Simulation summary

r2SCAN+rVV10 on rescaled rev-vdW-DF2 geometries predicts that Ti in place of one Si atom 3.1 Å below the Ni-terminated δ-Ni2Si(100) surface (axes b < a < c) (remark: the same calculation in rev-vdW-DF2 missed its lab check on pure metals; the clean slab may be magnetic) has a Ti-for-Si substitution energy vs. solid titanium and silicon of 0.72 eV.

transition-state theory on r2SCAN+rVV10 gives the reaction BuCCH → C6H9* + H* (by C-H scission; BuCCH = 1-hexyne) on bare Cu(111) surface (0.88 nm² supercell, gas pressure 10 Pa) (remark: this method missed its lab check on sticking probabilities; assumes that the H is carried off) a common logarithm of the net per-site reaction rate in s⁻¹ at 150 °C, competition from other reactions ignored of -3.4, a common logarithm of the net per-site reaction rate in s⁻¹ at 250 °C, competition from other reactions ignored of 0.0, a common logarithm of the net per-site reaction rate in s⁻¹ at 350 °C, competition from other reactions ignored of 2.3 and a common logarithm of the net per-site reaction rate in s⁻¹ at 450 °C, competition from other reactions ignored of 3.2.

r2SCAN + Boltzmann transport with a constant mean free path gives filled skutterudite LaPt4Ge12 (at the r2SCAN equilibrium geometry) (remark: this method missed its lab check) an ordinary low-field Hall coefficient RH at 295 K (negative for electrons) of 2.87 ×10⁻¹⁰ m³/C.

PBEsol gives interstitial F at the Σ9 (221)[1-10] symmetric tilt grain boundary in CsCl-type NiAl (1.35 solute atoms per nm²) (remark: not checked against measurements; a lower structure may exist) an E_seg at the most stable site vs. the same site type in bulk NiAl (negative if bound) of -2.24 eV.

LAK on r2SCAN geometries gives an O atom (bonded to 3 In and 1 Zn; 3.05 Å from the defect) at an O vacancy holding one H (charge -1; as H on metal; the missing O was bonded to 3 In; nearest metals Ga at 1.6 Å, In at 2.1 Å, In at 2.1 Å, In at 2.2 Å and In at 3.9 Å) in amorphous In-Ga-Zn-O (In:Ga:Zn = 10:1:1) (remark: such values missed their lab check; a learned potential made the glass; it may ionize in a larger cell; metals trap two of the electrons, and in HSE06 such forms are almost never as stable as charge +1) a NQCC C_Q for ¹⁷O of 2.05 MHz.

collision-limit rate theory on ωB97M-V//ωB97X-D3(BJ) predicts that the vapor-phase ligand metathesis of CuI with AlCl3 giving CuCl and AlCl2I (remark: not checked against measurements; no saddle was found, and the real rate may be far lower; the pair may be trapped as a complex) has a log10 of an upper limit on the rate constant (cm³ molecule⁻¹ s⁻¹) at 100 °C in the high-pressure limit of -16.7, a log10 of an upper limit on the rate constant (cm³ molecule⁻¹ s⁻¹) at 200 °C in the high-pressure limit of -15.1, a log10 of an upper limit on the rate constant (cm³ molecule⁻¹ s⁻¹) at 300 °C in the high-pressure limit of -14.0 and a log10 of an upper limit on the rate constant (cm³ molecule⁻¹ s⁻¹) at 400 °C in the high-pressure limit of -13.2.

r2SCAN+rVV10 predicts that the reaction [C2H5O]* + Mo(cht)(CO)3 → [C2H5O]Mo(cht)(CO)2* + CO (Mo(cht)(CO)3 = tricarbonyl(cycloheptatriene)molybdenum) at a full inhibitor layer of ethanol (bound by EtOH + OH* → C2H5O* + H2O; 5.4 per nm²), less one molecule per cell, on amorphous Al2O3 surface with an OH density of 7.2 nm⁻² (lateral cell area: 1.11 nm²) (remark: not checked against measurements; a spectator ligand has slipped on or left its metal; from a constrained structure, not a true saddle; one patch of a glass that a learned potential made; the slab has a lower form) has an ETS relative to the separated reactants of 0.44 eV and an activation barrier from the adsorbed state of 1.40 eV.

HSE06 on r2SCAN geometries predicts that an O atom (bonded to 3 Ga; 2.95 Å from the defect) at interstitial H (charge -1; as H on metal; nearest metals Ga at 1.7 Å, In at 2.0 Å, Ga at 3.1 Å, Ga at 3.2 Å and Ga at 3.2 Å) in amorphous In-Ga oxide (In:Ga = 1:5) (remark: such values missed their lab check; a learned potential made the glass; usually not the lowest form at this charge; includes a lasting rearrangement of the glass) has a NQCC C_Q for ¹⁷O of 5.08 MHz.

CCSD(T)//ωB97X-D3(BJ) gives the appearance of O⁺ from gaseous Ti(O)H under electron impact (co-products: TiH + 2 e⁻) (remark: not checked against measurements; a large triples correction) a reaction threshold energy from thermochemistry at 0 K of 20.76 eV.

HSE06 ΔSCF on r2SCAN geometries gives an O atom (neighbours In at 2.03 Å (which has 5 O), In at 2.07 Å (6 O), In at 2.09 Å (5 O)) in amorphous In-Ga-Zn oxide (In:Ga:Zn = 3:2:1) (defect-free, quenched sample 1) (remark: not checked against measurements; a learned potential made the glass) an O 1s XPS binding energy shift vs. the mean over O atoms in the defect-free film of -0.42 eV.

r2SCAN-D4//ωB97X-D3(BJ) predicts that the gas-phase dissociative ionization e⁻ + MoCl(NCMe) → Mo(NCMe)⁺ (rearranged) + Cl + 2 e⁻ (NCMe: acetonitrile) (remark: not checked against measurements; a ground state's spin is unsure) has a reaction threshold energy from thermochemistry at 0 K of 10.32 eV.

PBE0-D3(BJ)//ωB97X-D3(BJ) gives the gas-phase dissociative ionization e⁻ + GeCl3(dmae) → GeCl3⁺ + dmae + 2 e⁻ (dmae: 2-dimethylaminoethoxo) (remark: not checked against measurements) a reaction threshold energy from thermochemistry at 0 K of 12.02 eV.

HSE06 ΔSCF on r2SCAN geometries gives a Zn atom (neighbours O at 1.92, 1.94 and 2.22 Å; H at 1.62 Å; nearest metal Ga at 3.29 Å; 1.62 Å from the defect) at interstitial H (charge -1; as H on metal; nearest metals Zn at 1.6 Å, Ga at 1.8 Å, In at 3.0 Å, In at 3.2 Å and Zn at 3.3 Å) in amorphous In-Ga-Zn-O (In:Ga:Zn = 2:1:1) (remark: not checked against measurements; a learned potential made the glass; usually not the lowest form at this charge; without the cell's charged background, about 0.2 eV higher per unit of positive charge) a Zn 2p XPS binding energy shift vs. the mean over Zn atoms in the defect-free film of -0.08 eV.

harmonic transition-state theory on optB88-vdW//rev-vdW-DF2 predicts that the reaction MoCp(CO)2(NO)* → MoCp(CO)(NO)* + CO* on Mo(110) precovered with 1.7 (Cp) per nm² (simulation cell of 1.75 nm² in the surface plane) (remark: the same calculation in rev-vdW-DF2 missed its lab check on clean surfaces' barriers; may be too fast, as any rise to the separated fragments isn't counted) has a log10 of the reactive sticking coefficient at 300 °C, neglecting site blocking by the layer of 0.0.

r2SCAN gives interstitial H (charge +1) in amorphous In-Ga-O with In:Ga = 3:1 (remark: not checked against measurements; a learned potential made the glass; without the cell's charged background, about 0.2 eV higher per unit of positive charge; with the core hole its sign may differ; some sites aren't minima in HSE06; some sites include a lasting rearrangement of the glass) a defect-induced change in the average initial-state 1s binding energy of the same non-hydroxyl oxygen atoms within 4 Å of the defect (mean across 16 sites) of 0.09 eV, an initial-state O 1s binding energy shift (averaged over non-hydroxyl O within 4 Å of the defect, relative to the same atoms in the defect-free structure, minimum of 16 sites) of -0.02 eV and an initial-state O 1s binding energy shift (averaged over non-hydroxyl O within 4 Å of the defect, relative to the same atoms in the defect-free structure, maximum of 16 sites) of 0.17 eV.

r2SCAN gives an In atom (bonded to 5 O; 3.78 Å from the defect) at an O vacancy holding one H (charge -1; as H on metal; the missing O was bonded to 1 In, 1 Ga and 1 Zn; nearest metals In at 1.5 Å, Ga at 1.6 Å, Ga at 2.6 Å, Ga at 3.5 Å and Ga at 3.6 Å) in amorphous InGaZnO4 (a-InGaZnO4) (remark: such values missed their lab check, which had only other elements; a learned potential made the glass; the structure isn't a minimum in HSE06; metals trap two of the electrons, and in HSE06 such forms are almost never as stable as charge +1) a ¹¹⁵In quadrupolar coupling constant C_Q of 248 MHz and an EFG asymmetry parameter η of 0.68.